DFT results

Q: What does hybrid DFT (HSE06) give for a neutral Bi-on-Ag antisite (site 2 of 2) in Ag3BiTe4 (space group C2/m) (24-atom cell, from the pure elements) (remark: doubtful: it includes the strain energy of another functional's geometry)?
A: The ΔE_f is -0.56 eV.

Task: estimate the DFT-PBEsol result for a neutral vacant Co site (site 2 of 5) in Co10HfLa (space group Pmmm) (24 atoms per supercell, pure elements as reference).
Answer: ΔE_f 1.57 eV

Q: What does hybrid DFT (HSE06) give for a neutral Ag antisite on the Cu site (site 1 of 6) in Ag5AlCu6 (space group Cm) (36 atoms per supercell, pure elements as reference) (remark: doubtful: it includes the strain energy of another functional's geometry)?
A: The ΔE_f is 0.44 eV.

Task: estimate the DFT-PBEsol result for a neutral Co antisite on the Ru site (next to 4 Co, 2 Ge, 2 Ru and 6 Si) in Co3Ge2Ru3Si4 (space group Amm2) (36 atoms per supercell, pure elements as reference).
Answer: ΔE_f 0.30 eV

Task: estimate the optB88-vdW result for a neutral vacant Ca site in Al9Ca2La (space group C2/m) (36 atoms per supercell, pure elements as reference) (remark: doubtful: it includes the strain energy of another functional's geometry).
Answer: ΔE_f 1.97 eV

Task: estimate the DFT (r2SCAN) result for a neutral Al antisite on the Ga site (site 3 of 6) in ordered Ga0.75Al0.25As (space group P3m1) (48 atoms per supercell, pure elements as reference).
Answer: ΔE_f -0.36 eV

Task: estimate the DFT-PBEsol result for a neutral Cu antisite on the In site in Cu9In2Sc (space group C2/m) (36 atoms per supercell, pure elements as reference).
Answer: ΔE_f 0.62 eV

Q: What does DFT-PBEsol give for a neutral vacant Si site in Ir2Mg2Si (space group P4/mbm) (40 atoms per supercell, pure elements as reference)?
A: The ΔE_f is 2.56 eV.

Q: What does rVV10 give for a neutral vacant Hf site (13-fold site) in Hf6MnSn2 (space group P-62m) (27 atoms per supercell, pure elements as reference) (remark: doubtful: it includes the strain energy of another functional's geometry)?
A: The ΔE_f is 1.95 eV.

Task: estimate the r²SCAN-L result for neutral interstitial H in NbS4W (space group P1) (36 atoms per supercell, pure elements as reference) (remark: doubtful: it includes the strain energy of another functional's geometry).
Answer: ΔE_f -0.11 eV

Q: What does hybrid DFT (HSE06) give for a neutral Hf vacancy in HfPt6Cu (space group P4/mmm) (32-atom cell, from the pure elements) (remark: doubtful: it includes the strain energy of another functional's geometry)?
A: The ΔE_f is 6.26 eV.

Task: estimate the DFT-PBEsol result for a neutral vacant Sr site in Sb3SrZn3 (space group R-3) (28 atoms per supercell, pure elements as reference).
Answer: ΔE_f 3.45 eV

Q: What does DFT (r2SCAN) give for a neutral vacant Bi site (site 3 of 4) in Bi4CdGa4S (space group Cm) (30 atoms per supercell, pure elements as reference) (remark: doubtful: it includes the strain energy of another functional's geometry)?
A: The ΔE_f is 1.93 eV.

Task: estimate the SevenNet-0 (machine-learned potential) result for a neutral vacant Co site in CoHfIn5 (space group P4/mmm) (28 atoms per supercell, pure elements as reference).
Answer: ΔE_f 0.18 eV

Task: estimate the BLYP result for a neutral vacant Zn site in CdMg4O6Zn (space group C2/m) (48 atoms per supercell, pure elements as reference) (remark: doubtful: it includes the strain energy of another functional's geometry).
Answer: ΔE_f 3.95 eV

Task: estimate the hybrid DFT (HSE06) result for a neutral vacant N site (site 4 of 6) in BaN3W (space group P1) (30 atoms per supercell, pure elements as reference) (remark: doubtful: it includes the strain energy of another functional's geometry).
Answer: ΔE_f 2.58 eV